{"formula": "AlAsO4", "sg": "#82", "case": "hole-type charge carriers", "xc": "HSE06 + SOC", "remark": "The holes are so heavy that they may hop rather than move in bands, which the calculation assumes", "Seebeck coefficient at 300 K and a carrier concentration of 1e+18 cm⁻³ [uV/K]": 892, "Seebeck coefficient at 300 K and a carrier concentration of 1e+19 cm⁻³ [uV/K]": 693, "Seebeck coefficient at 300 K and a carrier concentration of 1e+20 cm⁻³ [uV/K]": 495, "Seebeck coefficient at 300 K and a carrier concentration of 1e+21 cm⁻³ [uV/K]": 297}